Simulation summary

When CsCl-type FeSi(221) (non-spin-polarized) is calculated with r²SCAN, the γ$_{surf}$ is 2.39 J/m2.

When B$_{4}$Mo(01$\bar{1}$1) (P$\bar{3}$m1, trigonal) is calculated with r²SCAN+rVV10, the γ$_{surf}$ is 3.26 J/m2.

We ran r²SCAN on AlC$_{3}$NSi$_{3}$(0001) (P3m1, trigonal) (remark: may be polar) and found that its γ$_{surf}$ is 3.82 J/m2.

When Nb$_{2}$Pt$_{3}$S$_{8}$(210) (Pbam, orthorhombic) is calculated with r²SCAN+rVV10 (remark: may be polar), the γ$_{surf}$ is 0.49 J/m2.

When BeMgO$_{4}$Pt(001) (Pnma, orthorhombic) is calculated with r²SCAN, the γ$_{surf}$ is 1.62 J/m2.

When Co$_{3}$NiPt$_{5}$(001) (I4mm, tetragonal) is calculated with r²SCAN, the γ$_{surf}$ is 1.64 J/m2.

We ran r²SCAN+rVV10 on InSe$_{2}$(001) (C2/m, monoclinic) and found that its γ$_{surf}$ is 0.14 J/m2.

When Gd$_{2}$O$_{7}$Si$_{2}$(10$\bar{1}$) (P2$_{1}$/c, monoclinic) is calculated with r²SCAN, the γ$_{surf}$ is 0.73 J/m2.

When CuPd$_{2}$Te$_{2}$(110) (C2, monoclinic) is calculated with r²SCAN, the γ$_{surf}$ is 0.37 J/m2.

We ran r²SCAN on the (001) surface of Pd2AuAl (P4/nmm) and found that its γ$_{surf}$ is 1.01 J/m2.

When La$_{8}$MoO$_{32}$PtTa$_{6}$(001) (P1, triclinic) is calculated with r²SCAN, the γ$_{surf}$ is 1.06 J/m2.

We ran r²SCAN on the (011) surface of Pd2RhSbTe2 (Pnma) and found that its γ$_{surf}$ is 0.57 J/m2.